First-principles data

NbMoPd (P4/nmm, #129), under biaxial strain of -1% in the (001) plane; DFT (r2SCAN); unit-cell parameter a: 3.208 angstrom; c: 9.358 angstrom; density: 10.19 g/cc; mean nearest-neighbour distance: 2.692 angstrom; minimum distance from Pd to its nearest neighbors: 2.678 angstrom; longest Pd–X distance (X = first-shell neighbor): 3.208 angstrom
ScNb2Mn3 (P4/mmm, #123), 4 GPa; DFT-PBEsol; magnetic moment per atom: 0.18 μ_B/atom
WAg2Cu (P4/mmm); SG4; volume: 15.0 Å³ per atom
Fe2PtPd (P4/mmm, #123); hybrid DFT (HSE06); volume: 14.1 Å³ per atom
TiTaNb2C2 (P3m1, #156); DFT-PBEsol (remark: doubtful); ω_p (basal plane): 3.207 eV
V2Ni (P-3m1, #164); hybrid DFT (HSE06); formation energy per atom: 0.05 eV per atom
Rh3Ga (Fmmm, #69); hybrid DFT (HSE06); calculated bandgap: 0.00 eV
Ag2TlPBr6 (R-3, #148); DD-RSH-CAM; calculated smallest valence-to-conduction band gap at the same k-point: 3.226 eV
FrLuSe2 (R-3m), +0.8% biaxial strain in the (10-10) plane; DFT-PBEsol; volume: 31.1 Å³ per atom
In3GaSeS3 (Pm, #6), under biaxial strain of -2% in the (001) plane; hybrid DFT (HSE06); calculated smallest valence-to-conduction band gap at the same k-point: 2.557 eV; ΔE vs. the undeformed cell: 2.776 meV/atom; mean biaxial stress (tension positive): -0.897 GPa
Rb2CuAuC4 (Pmmm, #47); AM05; formation energy per atom: 0.30 eV per atom
SrAuSi (P-6m2, #187); DFT (LDA); formation energy per atom: -0.70 eV per atom
In3GaSe2S2 (R3m, #160); MGGAC (remark: doubtful); electron band mass: 0.20 m_e
stannite Cu2ZnSiTe4, under biaxial strain of -2.4% in the (100) plane; PET-OMat-S+D3(BJ) (machine-learned potential); volume: 25.5 Å³ per atom
Ir2CuZn (P4mm, #99); hybrid DFT (HSE06) (remark: without LO-TO splitting); highest phonon wavenumber at q = 0 (without LO–TO splitting): 222 1/cm
Nb2TiAu2 (I4/mmm); hybrid DFT (HSE06); volume: 17.3 Å³ per atom